First-principles data

cubic Li2RhGa (F-43m, cubic), (001) biaxial strain, ε = -2.4%
functional: rev-vdW-DF2
frequency of the lowest Γ-point optical mode (negative values denote imaginary frequencies): 182.3 cm-1

MgYCu2 (P63/mmc), at 20 GPa
functional: HSE06
theoretical E_gap: 0.00 eV

BaSrHgGe (F-43m)
functional: AM05
density of states within about 0.4 eV of the Fermi energy: 0.123 states/eV per atom

orthorhombic C4H12Si (Pnma, orthorhombic), at 8 GPa
functional: HSE06+D3
distance from C to its farthest first-shell neighbor: 1.085 Å
volume strain εV: -29.93 %

monoclinic Sb2SSe2 (Cc, monoclinic)
functional: PBEsol
directional harmonic mean hole mass ⟨1/mh*⟩⁻¹: 0.740 m₀
Voigt–Reuss–Hill shear modulus: 9.69 GPa
Hill Young's modulus EH: 23.63 GPa
ν_VRH: 0.219
polycrystalline longitudinal sound velocity: 2.323 km s⁻¹

rhombohedral CsRbO8BrCl (R3m, rhombohedral)
functional: SCAN
energy at which optical absorption first reaches 10 per micrometre: 5.922 eV
R at 589 nm: 5.363 %
refractive index at a wavelength of 589 nm: 1.603
imaginary refractive index (589 nm): 0.000
refractive index at a wavelength of 193 nm: 1.963
imaginary refractive index (193 nm): 0.499

tetragonal Zn3WN4 (I-42m, tetragonal)
functional: PBEsol
remark: doubtful
directional harmonic mean hole mass ⟨1/mh*⟩⁻¹: 0.833 m₀

trigonal TaFeTe2 (P3m1, trigonal), UUD spin structure
functional: LDA
largest on-site spin moment: 0.671 μ_B